Computed values

| compound | space group | system | functional | result |
|---|---|---|---|---|
| AlB2-type NbB$_2$ | - | (0001) biaxial strain, ε$_∥$ = +2.4%, ε$_⊥$ = 0 | PBEsol | ⟨d$_{NN}$⟩ 2.040 Å; shortest B–neighbor distance in the first coordination shell 1.830 Å; longest B–neighbour distance in the first coordination sphere 1.830 Å |
| orthorhombic CaCl2 | Pnnm | +2.4% biaxial strain in the (010) plane, other dimensions held | PBE | ⟨d$_{NN}$⟩ 2.801 Å; shortest Cl–neighbor distance in the first coordination shell 2.801 Å; longest Cl–neighbour distance in the first coordination sphere 2.820 Å |
| AuLi | Pm-3m | on the lattice of AuMg | PBE | ⟨d$_{NN}$⟩ 2.860 Å; Li-site bond length averaged over the 8 nearest neighbours 2.860 Å |
| PbZrO$_3$ | Amm2 | (001) biaxial strain, ε$_∥$ = +1.6%, ε$_⊥$ = 0 | r2SCAN | ⟨d$_{NN}$⟩ 2.112 Å; shortest Zr–neighbor distance in the first coordination shell 2.031 Å; longest Zr–neighbour distance in the first coordination sphere 2.242 Å |
| ordered In$_{0.5}$Ga$_{0.5}$P$_{0.5}$Sb$_{0.5}$ | R3m | at the lattice parameters of InGaAsSb | PBE | ⟨d$_{NN}$⟩ 2.557 Å; P-site bond length averaged over the 4 nearest neighbours 2.609 Å |
| GaAlO$_3$ | R3c | +2.4% [0001] uniaxial strain, lateral dimensions fixed | PBEsol | ⟨d$_{NN}$⟩ 1.898 Å; shortest Al–neighbor distance in the first coordination shell 1.891 Å; longest Al–neighbour distance in the first coordination sphere 1.988 Å |
| CoPt2NiSi4 | Pm | -3% uniaxial strain along [001], other dimensions held | PBEsol | ⟨d$_{NN}$⟩ 2.281 Å; shortest Co–neighbor distance in the first coordination shell 2.232 Å; longest Co–neighbour distance in the first coordination sphere 2.396 Å |
| Sn3PbS4 | Pm-3m | on the lattice of Sn3PbSe4 | PBEsol | ⟨d$_{NN}$⟩ 2.992 Å; S-site bond length averaged over the 6 nearest neighbours 2.992 Å |
| ordered W$_{0.25}$Mo$_{0.75}$ | P2/m | (001) biaxial strain, ε$_∥$ = +3%, ε$_⊥$ = 0 | PBEsol | ⟨d$_{NN}$⟩ 2.721 Å; shortest W–neighbor distance in the first coordination shell 2.724 Å; longest W–neighbour distance in the first coordination sphere 2.802 Å |
| MoNbSi2 | R-3m | on the lattice of TaNbSi2 | r2SCAN | ⟨d$_{NN}$⟩ 2.550 Å; Mo-site bond length averaged over the 6 nearest neighbours 2.532 Å |
| ordered PbZr$_{0.5}$Ti$_{0.5}$O$_3$ | Pmm2 | -4.5% [010] uniaxial strain, lateral dimensions fixed | PBEsol | ⟨d$_{NN}$⟩ 2.020 Å; shortest Zr–neighbor distance in the first coordination shell 1.961 Å; longest Zr–neighbour distance in the first coordination sphere 2.303 Å |
| MnCo3PbGe3 | R3 | on the lattice of MnCo3PbSi3 | PBEsol | ⟨d$_{NN}$⟩ 2.354 Å; Ge-site bond length averaged over the 8 nearest neighbours 2.514 Å |